Computed values

1. ZrSnS3 (zirconium tin sulfide) [Pnma], H at an interstitial site, defect formation energy minimized over growth conditions: r2SCAN+rVV10 with HSE06 band edges energy of formation for net charge +1 with the electron chemical potential at the VBM 0.28 eV, energy of formation for net charge -1 with the electron chemical potential at the VBM 2.74 eV
2. Ga5As3Se3 [Pmm2], H at an interstitial site, defect formation energy minimized over growth conditions: r2SCAN+rVV10 with HSE06 band edges E_form (E_F at midgap) 0.96 eV
3. InGeF5 [C2/m]: r2SCAN+rVV10 E_exf (unrelaxed layer) 138.5 meV/Å², interlayer d-spacing of the bulk 3.26 Å, shortest interlayer contact distance d_min 2.43 Å
4. SrZn2Ge2 (strontium zinc germanide) [I4/mmm], (103) surface plane, outermost layer Zn, subsurface Ge: DFT (r2SCAN) mean of the two principal surface stresses (tension positive) 2.0 N/m
5. (010)-oriented ordered Sr0.75Ca0.25O surface [Cmmm], outermost layer SrCaO2, subsurface Sr2O2, from the bulk band edges: hybrid DFT (HSE06) conduction band minimum below the vacuum level 0.06 eV
6. 4H-SiC [P63mc], Al on Si's site next to O on C's site: hybrid DFT (HSE06) net spin magnetic moment m_s at defect charge +1 0 μB, net spin magnetic moment m_s at defect charge 0 1 μB, net spin magnetic moment m_s at defect charge -1 0 μB
7. cubic Y2O3 [Ia-3], interstitial Pt: r2SCAN with HSE06 band edges (remark: further charges may be stable) emission FWHM at 300 K for hole capture in charge state +1 0.69 eV
8. ZnAlSbTe [R3m], Sb vacancy: r2SCAN+rVV10 with HSE06 band edges (remark: further charges may be stable) emission FWHM at 300 K for hole capture in charge state -3 0.23 eV
9. cubic GaP, Te–Cd complex (Te_P–Cd_Ga): DFT (r2SCAN) pairing energy (positive if bound) for (Cd_Ga–Te_P)⁰ from Cd_Ga⁻ + Te_P⁺ 0.48 eV
10. (111)-oriented CsCN7 surface [P2_12_12_1], outermost layer a half layer of N, subsurface a half layer of N, CN (out of CN2), CsN (out of CsN2) and 2 N, from the bulk band edges: hybrid DFT (HSE06) ionization potential (IP) 6.68 eV
11. alpha-Ga4GeO8, substitutional Cr on the Ga site, site multiplicity 4, Wyckoff letter i, coordinates 0.24, 0, 0.64: r2SCAN with HSE06 band edges (remark: further charges may be stable) ZPL energy for electron capture by the +1 charge state 2.61 eV, d_FC (electron capture, initial charge state +1) 0.84 eV, average phonon energy ⟨ħω⟩ for electron trapping at a defect of charge +1 82 meV, HR factor S, lower limit (e⁻ capture, charge state +1) 10.2, classical NMP barrier (e⁻ capture, initial charge state +1) 0.95 eV, luminescence band maximum for radiative capture of an electron by the defect with charge +1 1.78 eV
12. Pr3Pd6Sb5 (praseodymium palladium antimonide) [Pmmn], neutral Pr vacancy, 2a site (0.25, 0.25, 0.24), Pr-rich conditions: DFT (r2SCAN) defect formation enthalpy ΔH_f 4.04 eV
13. (10-1)-oriented Na4P4O8N4H4·2H2O surface [C2/c], outermost layer H, subsurface H, NaO and O, from the bulk band edges: DFT (r2SCAN) conduction band minimum below the vacuum level 0.94 eV
14. (111)-oriented full-Heusler Ni2MnAl surface, outermost layer a half layer of Mn, subsurface Ni: DFT (r2SCAN) surface energy γ 2.32 J/m^2
15. KAl2(PO4)2F·4H2O [Pba2]: r2SCAN+rVV10 formation enthalpy -2.11 eV per atom
16. Y3C4 (yttrium carbide) [P4/mnc]: DFT (r2SCAN) volume per atom 15.1 Å³ per atom